Calculated properties

Q: What does r²SCAN+rVV10//rev-vdW-DF2 give for the reaction Zr(CH3O)(MeCp)2(CH3)* + H* → Zr(CH3O)(MeCp)(CH3)* + MeCpH* on Al-terminated D023-ZrAl3(110) (MeCpH: 1-methylcyclopentadiene) (remark: the same calculation in rev-vdW-DF2 missed its lab check; the path may rise further; only an estimate, as no saddle converged)?
A: The activation barrier from reactants adsorbed at infinite separation is 1.62 eV.

Q: What does HISS give for a ruthenium dopant on an indium site (RuIn) in bixbyite In2O3 [Ia-3] (6-coordinate In site, mean In–O bond length 2.18 Å, spin-only moments 2 μB (charge +1) and 1 μB (charge 0)) (remark: this method missed its lab check)?
A: The E(+/0) - E_VBM is 2.78 eV and the E_CBM - E(+/0) is 0.77 eV.

Q: What does DFT-r2SCAN give for S substituting for Si at the (211) twin boundary in C11b MoSi2 (substituting for Si 3.4 Å from the boundary plane, one solute atom per 0.85 nm²) (remark: not checked against measurements)?
A: The energy change on moving the solute from a substitutional site in bulk MoSi2 to the segregation site is -0.03 eV.

Q: What does optB88-vdW//rev-vdW-DF2 give for the reaction Al(hfac)* → Al* + hfac* on Al/Cu-terminated η2-CuAl(001) (axes b < c < a) (hfac: hexafluoroacetylacetonate) (remark: the same calculation in rev-vdW-DF2 missed its lab check; the barrier may be too low, as DFT didn't follow the whole path)?
A: The forward barrier E_a,fwd, referenced to the adsorbed reactant is 1.42 eV.

Q: What does ωB97X-D3(BJ) give for the transition state of the gas-phase protolysis WO(OH)3F + H2O → WO(OH)4 + HF (singlet path)?
A: The modulus of the imaginary frequency ω‡ is 284 cm-1 and the Hirshfeld fragment charge (first reactant) is -0.03 e.

Task: estimate the rev-vdW-DF2 result for the reaction SiH2I2* → SiH2I* + I* on Ni/Si-terminated NiSi(111) precovered with 1.9 (EtCp) per nm² (1.54 nm² cell).
Answer: length of the breaking Si-I bond in the transition state 2.85 Å, abs(ν_imag) at the TS, rigid slab 16 cm-1, transition-state net Bader charge of the adsorbate -0.34 e and ZPE correction to E_a,fwd 0.01 eV

Q: What does PBE0-D3(BJ)//ωB97X-D3(BJ) give for gaseous Pt(OH)(hfac) (name: (hexafluoroacetylacetonato)(hydroxo)platinum) (remark: not checked against measurements)?
A: The vertical ionization potential is 9.06 eV, the adiabatic ionisation energy is 8.61 eV, the vertical first electron affinity is 2.01 eV, the adiabatic electron affinity is 2.50 eV and the vertical electron detachment energy of the anion is 3.19 eV.

Q: What does DFT-HSE06 give for the yttrium-yttrium pair (YHf–YHf) in hafnon (HfSiO4) (charge 0, spin 1, about C2h symmetry, nucleus: Y with 8 O at 2.13 to 2.45 Å, part of the defect, 2.35 Å from the atom with the most spin, mean of 2 alike) (remark: the isotropic part lacks core polarization)?
A: The isotropic part of the ⁸⁹Y hyperfine tensor is 3.41 MHz and the A_dip(⁸⁹Y) (A∥ = A_iso + 2A_dip) is 0.09 MHz.

Q: What does ωB97M-V/SMD//B3LYP-D4 give for the wet-etch reaction in which HF in water breaks the Si-Si bond of silicon modeled as a Si(OH)3-SiH2F cluster (1 M etchant, 3 more waters treated explicitly, associative channel) (remark: this method missed its lab check)?
A: The gas-phase electronic contribution to the activation free energy at 25 °C is 10.2 kJ mol⁻¹, the continuum solvation contribution to the Gibbs energy of activation at 25 °C is -4.2 kJ mol⁻¹, the zero-point correction to the Gibbs free energy barrier at 25 °C is 13.7 kJ mol⁻¹, the thermal enthalpy component of the free energy barrier at 25 °C is -3.2 kJ mol⁻¹ and the ΔG‡ − ΔH‡ at 25 °C (entropic term, −TΔS‡) is 57.6 kJ mol⁻¹.

Task: estimate the LAK on r²SCAN geometries result for a Ga atom (bonded to 4 O; 3.88 Å from the defect) at an O vacancy holding two H (charge 0; as two H on metals; the missing O was bonded to 2 Ga and 1 Zn; nearest metals Ga at 1.7 Å, Ga at 2.0 Å, Zn at 2.4 Å, Zn at 3.0 Å and Zn at 3.3 Å) in amorphous gallium zinc oxide with an atomic Ga:Zn ratio of 1:1 (remark: such values missed their lab check; a learned potential made the glass).
Answer: ⁷¹Ga quadrupolar coupling constant C_Q 14.5 MHz

Task: estimate the r²SCAN on HSE06 geometries result for the boron-vacancy pair (BAl–VN) in w-AlN (charge +2, spin 1/2, about Cs symmetry, nucleus: B with 3 N at 1.52 to 1.53 Å, part of the defect, 3.68 Å from the atom with the most spin).
Answer: e²qQ/h for ¹¹B 3.64 MHz and ∫(ρ↑ − ρ↓) dV over the atom's Voronoi cell 0.034 electrons

Task: estimate the DFT-HSE06 result for one incorporated water molecule, molecular or as an OH pair, in amorphous In-Zn-O with atomic ratio In:Zn = 1:3 (remark: a learned potential made the glass; not checked against measurements, and a related check on crystals missed; the sites that gave a value needn't be typical).
Answer: σ over void-adjacent sites of E(2 OH) − E(molecule) 0.15 eV